A sheet of NbS4W [Cm, monoclinic] (2 monolayers) was studied in RPBE, where its density of states within about 0.2 eV of the Fermi level equals 0.450 states/eV per atom.
Within DFT-PBEsol, Bi substituting for Ge in GeSi3O8 [Immm] (1 in 4) is found to have a computed widest gap near the Fermi level of 1.853 eV and a computed gap between filled and empty levels of 0.000 eV.
Within DFT-PBE, the (10-10) MgTlY surface [P-62m, hexagonal] (19.6 Å thin film) is found to have a density of states within about 0.2 eV of the Fermi level of 0.507 states/eV per atom.
V_O⁰ (next to 2 Zr) in Ba2O6TaZr [P4/mmm, tetragonal] (30-atom cell, chemical potentials of the pure elements) was studied in DFT-PBEsol, where its formation energy equals 6.61 eV.
Within DFT-PBEsol, the (100) surface of MnP-type CrP [Pnma] (7.9 Å film) (remark: doubtful) is found to have a density of states within about 0.2 eV of the Fermi level of 0.964 states/eV per atom.
The (11-20) surface of CdSiP2 [R3m] (7.8 Å film) was studied in SevenNet-0 (machine-learned potential), where its surface energy equals 0.17 J/m2.
Within PBE+D3(BJ), the (001) clinopyroxene magnesium metagermanate surface (7.7 Å thin film) is found to have an ionization potential of 6.49 eV.
Within DFT-PBEsol, ScGa3C3 [P-6m2] is found to have a volume of 13.7 Å³/atom.
the (001) Ge2Si4Ta3 surface [C222, orthorhombic] (6.7 Å thin film) was studied in DFT-PBE, where its mean distance to the nearest neighbour equals 2.615 Å, its distance between the film's outermost nuclei equals 4.707 Å and its shortest distance between two atoms equals 2.602 Å.
In experiments on bulk SiC (β (cubic, diamond-type), F-43m), the band gap is 2.2 eV. the (110) zinc-blende carborundum surface (hydrogen-terminated film, 7.8 Å thick) was studied in PBE0@PBE, where its computed band gap equals 3.69 eV.
Within PBE+D3(BJ), S_Se⁰ in S2SbSe2Ta [P-6m2, hexagonal] (24-atom simulation cell) is found to have a mean outward shift of the defect site's first shell of neighbours of -0.084 Å and a largest shift of a host atom of 0.087 Å.
The (001) surface of rock-salt ScN [Fm-3m] (8.9 Å film) was studied in DFT (LDA) (remark: doubtful), where its work function equals 3.55 eV.
NbVCO [R3m] was studied in DFT-PBEsol, where its lowest optical phonon at the zone centre (negative if imaginary) equals 210.7 cm⁻¹.
A (11-20) film of ZrB2 (about 9 Å thick, with Ti for the outermost Zr) was studied in DFT (LDA), where its work function equals 4.75 eV.
A neutral O vacancy in Y2BiO2 [I4/mmm] (25-atom cell, from the pure elements) was studied in DFT (r2SCAN), where its formation energy equals 6.57 eV.
Ga_Sn in a sheet of PS3Sn (1 out of 6) was studied in DFT-PBE, where its electron affinity equals 4.91 eV.